Computed values

[LAK on r2SCAN geometries] InGaZnO₄ in the amorphous phase, Zn atom (bonded to 5 O; 3.73 Å from the defect) at an O vacancy (charge +2; the missing O was bonded to 1 In, 1 Ga and 2 Zn; nearest metals Ga at 2.0 Å, Zn at 2.1 Å, Zn at 2.2 Å, In at 2.4 Å and Ga at 3.5 Å) (remark: such values missed their lab check; a learned potential made the glass): ⁶⁷Zn quadrupolar coupling constant C_Q = -21.9 MHz